crystal  space group  system  theory  minimum H-Cu distance [Å]
Cu  Fm-3m  Cl-H pair (Cl on Cu's site and interstitial H), 108-site supercell, 2.46 Å apart, sharing no host neighbours, H beside 5 Cu  DFT-r2SCAN  1.67